{"compound": "ZrN (zirconium nitride)", "space_group": "Fm3̄m, No. 225", "system": "(210) surface plane, slab thickness 15.4 Å, stepped cleavage surface, lateral cell dimensions 4.59 × 10.25 Å, Zr at depth 1.09 Å from the uppermost atom", "method": "DFT-r2SCAN", "remark": "r2SCAN probably overstates the clean faces' magnetism", "Bader effective charge Q [e]": 1.95, "closest Zr-N contact [Å]": 2.176, "on-site magnetic moment m [Bohr magnetons]": 0.01}
{"compound": "gas-phase ligand exchange between RhCl(CO)₂ and In(CH₃)₃ to form Rh(CH₃)(CO)₂ and In(CH₃)₂Cl", "method": "PW6B95-D3(BJ)//ωB97X-D3(BJ)", "remark": "not checked against measurements", "enthalpy of reaction at 298 K [kJ/mol]": -24.6}